Calculated properties

bare Si(100), with buckled dimers (p(2×2)) versus amorphous Si3N4 with 4.3 NH2 and 4.3 NH per nm², initial uptake of SiCl4 with no inhibitor, precursor partial pressure 10 Pa by transition-state theory on HSE06-D3(BJ)//r²SCAN+rVV10 (no better than guessing on published processes) (remark: r2SCAN+rVV10 missed its lab check on sticking probabilities; first steps on ideal surfaces, not a film's selectivity; one patch of a glass that a learned potential made; the slab has a lower form; this approach missed its lab check on selectivity; uptake on Si3N4 may be too low; uptake on bare Si may be too low) => log10 S at 400 °C (S being the uptake rate on bare Si divided by that on Si3N4) -0.3, log10 S at 500 °C (S being the uptake rate on bare Si divided by that on Si3N4) -0.2, log10 S at 600 °C (S being the uptake rate on bare Si divided by that on Si3N4) -0.1